{"compound": "NbOBrI", "space_group": "C2", "system": "sheet, 2 layers", "method": "DFT (LDA)", "VBM depth below vacuum [eV]": 5.5}